Computed values

Calculations on Cs2TaSBr5 in #107 with PBEsol (remark: doubtful) yield an electron band mass of 1.19 m_0.
Calculations on cubic CaF2 (-1% uniaxial strain along [111]) with HSE06 yield an electron band mass of 0.55 m_0.
Calculations on Mg4SSe3 in #38 (+2.4% biaxial strain in the (001) plane) with GLLB-SC yield an electron band mass of 0.26 m_0.
With r²SCAN, we obtain for Pb2HgS2Cl2 in #12 (+1% biaxial strain in the (001) plane) an electron band mass of 0.55 m_0.
Calculations on Na4TeO5 in #79 (+1% biaxial strain in the (110) plane) with HLE16 yield an electron band mass of 0.97 m_0.
Calculations on C5H8Te3 in #15 (at 4 GPa) with rVV10 yield an electron band mass of 0.41 m_0.
With rVV10, we obtain for C2H12N12O4 in #15 (at 2 GPa) (remark: doubtful: two programs disagree under rVV10) an electron band mass of 8.53 m_0.
With HSE06, we obtain for monoclinic Ba2BiTaO6 an electron band mass of 0.48 m_0.